| Crystal | Method | Specific resistance [fΩ m²] |
|---|---|---|
| a Σ7(123) grain boundary in Mo with O in hole 1 and C in hole 3 | LDA (CP2K, on a learned potential's structure) | 1.586 |
| Ru grain boundary on (10-12) with interstitial hole 1 occupied by O | r²SCAN (our DFT code, on a learned potential's structure, cutoff ev: 550, lead ang: 30, mesh ang: 40, transmission mesh ang: 220) | 0.717 |
| Σ3(112) grain boundary in Mo with a vacancy at the compressed site (2-fold supercell) | LDA (SIESTA, on a learned potential's structure, basis: double-ζ polarised, mesh ang: 28, reach ang: 12, transmission mesh ang: 130) | 0.831 |
| Cu Σ7(123) GB with interstitial O at site 1 | r²SCAN (CP2K, on a learned potential's structure, mesh ang: 28, transmission mesh ang: 130) | 0.795 |
| Mo Σ19(116) GB + C (interstitial, site 1) | r²SCAN (CP2K, on a learned potential's structure, mesh ang: 28, transmission mesh ang: 130) | 0.846 |
| Σ27(115) GB in Cu | r²SCAN (CP2K, on a learned potential's structure, mesh ang: 28, transmission mesh ang: 130) | 0.082 |
| Ru grain boundary on (21-30) with interstitial hole 2 occupied by C | r²SCAN (our DFT code, on a learned potential's structure) | 0.7 |
| a Σ7(123) grain boundary in Cu with C in hole 2 | LDA (SIESTA, on a learned potential's structure, single-ζ) | 0.543 |
| second variant of the (31-40) grain boundary in ruthenium with sulfur occupying interstice 1 and oxygen occupying interstice 3 | r²SCAN (CP2K, on a learned potential's structure, mesh ang: 28, transmission mesh ang: 130) | 0.985 |
| Σ = 7 (123) CSL boundary in molybdenum decorated with O atoms in interstices 1 and 3 | r²SCAN (our DFT code, on a learned potential's structure, cutoff ev: 600, lead ang: 26, mesh ang: 40, transmission mesh ang: 130) | 1.559 |
| a Σ5(210) grain boundary in Cu with S in hole 1 | LDA (CP2K, on a learned potential's structure, grid ry: 600, mesh ang: 28, transmission mesh ang: 130) | 0.75 |
| intergranular boundary parallel to (20-21) in Ru | r²SCAN (CP2K, on a learned potential's structure, mesh ang: 28, transmission mesh ang: 130) | 0.483 |
| S-decorated Σ11(113) boundary in Mo (interstitial position 1) | LDA (CP2K, on a learned potential's structure, mesh ang: 28, transmission mesh ang: 130) | 1.127 |